Formula & Case & Functional & Remark & Result \\
\hline
bare a-InGaZnO$_4$ & C atom (bonded to 2 F, and to O and Ga of the surface) of intact adsorbed CF2, coverage 0.86 per nm² & PBEsol ΔSCF on r²SCAN+rVV10 geometries & not checked against measurements; one small patch, and a learned potential made the glass; at best metastable, as a reacted form is lower; a bond of the surface opens & core-level C 1s binding-energy shift (relative to C bonded to 2 F in gaseous CF2) -3.22 eV \\
the aqueous oxidation of the Ge-Ge bond of GeH(GeH3)F-GeH3 (a cluster model of germanium) by H2O2 & 3 further explicit waters, etchant at 1 mol/L, multistep oxidation & PBE0-D3(BJ)/SMD//B3LYP-D4 & this method missed its lab check; the change with temperature is unreliable; ωB97M-V's barriers for Ge and SiGe are far above those from measured etch rates & log10 of the Eyring rate per bond in s⁻¹ (80 °C, 1 mol/L of etchant) -6.5 \\